Calculated properties

GaAu in Pnma
functional: r²SCAN
mean linear thermal expansion (100 K): 15.5 ppm/K
mean linear thermal expansion (200 K): 18.0 ppm/K
mean linear thermal expansion (300 K): 18.5 ppm/K
mean linear thermal expansion (400 K): 18.8 ppm/K

alpha-Ge
functional: r²SCAN
mean linear thermal expansion (100 K): 2.8 ppm/K
mean linear thermal expansion (200 K): 5.6 ppm/K
mean linear thermal expansion (300 K): 6.4 ppm/K
mean linear thermal expansion (400 K): 6.7 ppm/K
mean linear thermal expansion (500 K): 6.9 ppm/K
mean linear thermal expansion (700 K): 7.0 ppm/K
measured: linear thermal expansion coefficient = 6.1 10⁻⁶/K (cubic)

Si7C in P-43m
functional: r²SCAN
mean linear thermal expansion (1000 K): 5.0 ppm/K
mean linear thermal expansion (1300 K): 5.1 ppm/K

langasite-type NbAl3Ca3Si2O14
functional: r²SCAN
mean linear thermal expansion (1000 K): 10.0 ppm/K
mean linear thermal expansion (1300 K): 10.1 ppm/K